{"compound": "Pb3Hg3Zn2Se8", "space_group": "Cmm2", "method": "DFT (PBEsol)", "enthalpy of formation [eV/atom]": -0.3}
{"compound": "ordered In0.25Sc0.5Al0.25N", "space_group": "#119", "method": "r2SCAN meta-GGA", "enthalpy of formation [eV/atom]": -1.3}
{"compound": "GeBiSbSe4", "space_group": "#119", "method": "WC", "enthalpy of formation [eV/atom]": -0.2}
{"compound": "ordered Ba0.5Sr0.5Pd2P2", "space_group": "#12", "method": "DFT (PBE)", "enthalpy of formation [eV/atom]": -0.8}
{"compound": "fluorite-type Al2Cu", "space_group": "Fm-3m", "system": "started as I4/mmm", "experiment": "Al2Cu (θ, I4/mcm): formation enthalpy -40.2 kJ/mol, or -0.139 eV/atom", "method": "DFT (PBEsol)", "enthalpy of formation [eV/atom]": -0.2}
{"compound": "Cu2PbSnTe4", "space_group": "I-4", "method": "SevenNet-0 (machine-learned potential)", "enthalpy of formation [eV/atom]": -0.2}
{"compound": "RuPdGe", "space_group": "#129", "method": "AM05", "remark": "doubtful: it includes the strain energy of another functional's geometry", "enthalpy of formation [eV/atom]": -0.1}
{"compound": "Pb3ZrTi2O9", "space_group": "#25", "method": "MACE-MPA-0 (machine-learned potential)", "remark": "doubtful: it relaxed to a cell whose proportions differ from the given one's by over 8%", "enthalpy of formation [eV/atom]": -2.5}
{"compound": "B6AlP7", "space_group": "#160", "method": "DFT (PBE)", "enthalpy of formation [eV/atom]": -0.3}
{"compound": "Bi2Te3", "system": "sheet", "method": "r2SCAN meta-GGA", "enthalpy of formation [eV/atom]": -0.3}
{"compound": "ordered GeS1.5Se0.5", "space_group": "#156", "method": "optB88-vdW", "remark": "doubtful: it includes the strain energy of another functional's geometry", "enthalpy of formation [eV/atom]": -0.3}
{"compound": "Rh6PtNi", "space_group": "P-6m2", "method": "MACE-MPA-0 (machine-learned potential)", "enthalpy of formation [eV/atom]": 0.0}
{"compound": "SiGeO4", "space_group": "P21", "method": "SevenNet-0 (machine-learned potential)", "enthalpy of formation [eV/atom]": -2.2}
{"compound": "AlB7N8", "space_group": "#44", "method": "vdW-DF", "remark": "doubtful: it includes the strain energy of another functional's geometry", "enthalpy of formation [eV/atom]": -1.2}
{"compound": "NbMn2Al", "space_group": "#225", "system": "spins ferromagnetic", "method": "DFT (PBE)", "enthalpy of formation [eV/atom]": -0.3}
{"compound": "ordered Zn0.5Cd0.5SnO3", "space_group": "#8", "method": "PBE+D3(BJ)", "remark": "doubtful: it includes the strain energy of another functional's geometry", "enthalpy of formation [eV/atom]": -1.5}
{"compound": "tetradymite-type Sb2SeTe2", "space_group": "#166", "method": "r2SCAN meta-GGA", "remark": "doubtful: it includes the strain energy of another functional's geometry", "enthalpy of formation [eV/atom]": -0.2}
{"compound": "Ho2Mn3Sb3O14", "space_group": "#12", "method": "PBE+U", "enthalpy of formation [eV/atom]": -2.5}
{"compound": "ordered W0.75Mo0.25O3", "space_group": "#107", "method": "RPBE", "enthalpy of formation [eV/atom]": -2.0}
{"compound": "TbSm2FeSi2", "space_group": "#62", "method": "DFT (PBE)", "enthalpy of formation [eV/atom]": -0.5}
{"compound": "Fe2PtNi", "space_group": "#47", "method": "DFT (PBEsol)", "enthalpy of formation [eV/atom]": -0.1}
{"compound": "BaCrSb2", "space_group": "#139", "method": "DFT-LDA", "remark": "doubtful: it includes the strain energy of another functional's geometry", "enthalpy of formation [eV/atom]": -0.3}
{"compound": "MgYLuO4", "space_group": "I4mm", "method": "DFT-LDA", "enthalpy of formation [eV/atom]": -3.4}
{"compound": "Sn2Pb3SSe4", "space_group": "#8", "method": "r2SCAN meta-GGA", "enthalpy of formation [eV/atom]": -0.6}